First-principles data

Formula, Space group, System, Method, Remark, Surface energy [J m⁻²], experiment
ordered In0.5Ga0.5Sb, P3m1, "(11-20) surface plane, d_slab = 8.9 Å", DFT (PBEsol), -, 0.39, -
L12 Pt3Zn, Pm-3m, "(111) surface plane, d_slab = 8.9 Å", DFT (PBEsol), -, 1.74, -
tantalum disilicide, I4/mmm, "(001) surface plane, d_slab = 8.2 Å", BLYP, doubtful: it includes the strain energy of another functional's geometry, 1.26, -
TlCl, Fm-3m, "(001) surface, 9.8 Å film", DFT (PBEsol), doubtful: it includes the strain energy of another functional's geometry, 0.11, -
LiPd2Cu, Fm-3m, "(110) surface plane, d_slab = 6.4 Å", PET-MAD-S 1.6 (machine-learned potential), -, 1.41, -
copper aluminum telluride, R-3m, "(11-20) surface plane, d_slab = 4.0 Å", DFT (PBEsol), doubtful: it includes the strain energy of another functional's geometry, 0.24, -
NiCu2, Fm-3m, "(111) surface plane, d_slab = 9.3 Å", MEAM (force field), -, 0.94, -
xenotime YPO4, I41/amd, "(110) surface, 12.2 Å film", DFT (PBEsol), -, 0.95, -
strontium hexaboride, Pm-3m, "(311) surface plane, d_slab = 5.0 Å", DFT (PBEsol), -, 2.42, -
GdFe2Ge2, I4/mmm, "(100) surface plane, d_slab = 6.0 Å", DFT (PBEsol), -, 1.99, -
titania-II, -, "(010) surface plane, d_slab = 11.0 Å", Buckingham (force field), -, 1.85, "TiO2 (rutile, P42/mnm): mean surface energy = 2.2 J/m² (surface enthalpy)"
bcc Fe, Im-3m, "(110) surface, 16.0 Å film", DFT (PBE), -, 2.48, "Fe (δ, Im-3m): mean surface energy = 1.91 J/m² (at melting point, in argon, zero creep)"
CoNiB2, Pmn21, "(100) surface, 4.5 Å film", DFT (PBEsol), -, 3.15, -
ordered Ga0.5Al0.5P, P3m1, "(11-20) surface plane, d_slab = 7.8 Å", DFT (PBE), -, 0.72, -
titanium monoxide, P-62m, "(10-11) surface plane, d_slab = 9.5 Å", r2SCAN meta-GGA, doubtful: it includes the strain energy of another functional's geometry, 1.73, -
NbRu2Al, P4/mmm, "(110) surface, 6.6 Å film", PET-OMAD-S (machine-learned potential), -, 2.44, -
zinc-blende gallium(III) arsenide, F-43m, "(110) surface plane, d_slab = 4.0 Å", PET-OMAD-S+D3(BJ) (machine-learned potential), -, 0.81, "surface energy = 0.86 J/m² (zinc-blende, (110) face)"
HfMoCN, P3m1, "(11-20) surface, 4.5 Å film", DFT-LDA, doubtful: it includes the strain energy of another functional's geometry, 3.25, -
L10 NiFe, -, "(110) surface plane, d_slab = 10.5 Å", DFT (PBEsol), -, 2.75, -
W2MoSi6, C222, "(001) surface plane, d_slab = 6.6 Å", DFT (PBEsol), -, 2.33, -
Al3P2As, Imm2, "(100) surface, 7.8 Å film", DFT-LDA, -, 1.00, -
NaGeN, P63mc, "(11-20) surface, 7.8 Å film", DFT (PBE), -, 0.70, -
LiBi, P4/mmm, "(110) surface, 7.1 Å film", PET-OMAD-S (machine-learned potential), -, 0.47, -
Hf4PtCd, C2/m, "(100) surface plane, d_slab = 5.8 Å", DFT (PBE), -, 2.55, -